Computed values

Q: What does WC give for Ba$_{6}$InGaO$_{10}$ in I$\bar{4}$2m (remark: doubtful: it includes the strain energy of another functional's geometry)?
A: The energy of mixing from Ba3GaO5 and Ba3InO5 in the I4/mcm structure is 8.166 meV/atom.